DFT results

Calculations on a Zn_Si-As_Si pair in diamond cubic elemental silicon (N↑ − N↓ equivalent to 1 μB at q = 0 and 0 μB at q = -1) with r2SCAN (remark: less sure for a partly filled level; depends on the cell's size; such energies were too low in their lab check) yield a vertical emission energy if radiative (electron capture at charge 0) of 0.55 eV, a vertical photoionization energy (electron release from charge -1) of 0.63 eV, a vertical emission energy if radiative (hole capture at charge -1) of 0.15 eV and a vertical photoionization energy (hole release from charge 0) of 0.22 eV.

Calculations on Y on Al's site next to a vacancy of O in α-Al2O3 (R-3c) (net spin 0 μB at charge +2 and 1 μB at charge +1, in a metastable form at charge +1) with HSE06 (remark: such energies were too low in their lab check) yield a vertical emission energy if radiative (electron capture at charge +2) of 2.90 eV, a vertical photoionization energy (electron release from charge +1) of 5.82 eV, a vertical emission energy if radiative (hole capture at charge +1) of 2.30 eV and a vertical photoionization energy (hole release from charge +2) of 5.21 eV.

Calculations on Ni_Y in cubic yttrium(III) oxide (6-coordinate Y site, mean Y–O bond length 2.28 Å, spin-only moments 1 μB (charge 0) and 2 μB (charge -1)) with HSE06 (remark: such energies were too low in their lab check) yield a vertical emission energy if radiative (electron capture at charge 0) of 2.87 eV.

With DD-r2SCAN, we obtain for a Vac_Ga-Be_Ga pair in wurtzite gallium mononitride (net magnetization 1 μB (q = +1), 0 μB (q = 0), metastable geometry for q = 0) (remark: the same atoms are lower as another defect; such values missed their lab check) a vertical emission energy if radiative (electron capture at charge +1) of 0.96 eV, a vertical photoionization energy (electron release from charge 0) of 2.39 eV, a vertical emission energy if radiative (hole capture at charge 0) of 1.31 eV and a vertical photoionization energy (hole release from charge +1) of 2.73 eV.

With DD-r2SCAN, we obtain for a Ge_Si-C_Si pair in beta-trisilicon tetranitride (net magnetization 1 μB (q = +1), 0 μB (q = 0), metastable geometry for q = 0) (remark: such values missed their lab check) a vertical emission energy if radiative (electron capture at charge +1) of 4.12 eV and a vertical photoionization energy (hole release from charge +1) of 2.83 eV.

Calculations on a Vac_N-Ge_Al pair in wurtzite aluminium nitride (N↑ − N↓ equivalent to 1 μB at q = +1 and 0 μB at q = 0) with r2SCAN (remark: such energies were too low in their lab check) yield a vertical emission energy if radiative (electron capture at charge +1) of 1.21 eV, a vertical photoionization energy (electron release from charge 0) of 2.80 eV, a vertical emission energy if radiative (hole capture at charge 0) of 2.11 eV and a vertical photoionization energy (hole release from charge +1) of 3.70 eV.

With r2SCAN, we obtain for a K_i-C_O pair in alpha-quartz silicon(IV) oxide (net magnetization 1 μB (q = +2), 2 μB (q = +1), metastable geometry for q = +1) (remark: it has rearranged away from the named sites; a lower electronic state was found; such energies were too low in their lab check) a vertical emission energy if radiative (electron capture at charge +2) of 1.41 eV and a vertical photoionization energy (hole release from charge +2) of 5.19 eV.

With DD-r2SCAN, we obtain for a Vac_O-N_O pair in monoclinic hafnium dioxide (P21/c) (at O sites with 3 Hf neighbors (average 2.08 Å) and 3 Hf neighbors (average 2.08 Å), spin moment 1 μB in the +2 charge state and 0 μB in the +1 charge state, with the +1 charge state in a metastable structure) (remark: one charge is never the lowest (negative U); the host also self-traps holes; such values missed their lab check) a vertical emission energy if radiative (hole capture at charge +1) of 1.16 eV and a vertical photoionization energy (hole release from charge +2) of 3.66 eV.

With DD-r2SCAN, we obtain for a H_i-Vac_O pair in HfZrO4 (hafnium zirconate) (Pc) (O position, neighbour shell 2 Hf + 1 Zr averaging 2.11 Å, spin moment 1 μB at q = +2, 0 μB at q = +1, metastable at q = +1) (remark: one charge is never the lowest (negative U); the pair isn't bound at some charges; the host also self-traps holes; such values missed their lab check) a vertical emission energy if radiative (hole capture at charge +1) of 3.54 eV and a vertical photoionization energy (hole release from charge +2) of 5.41 eV.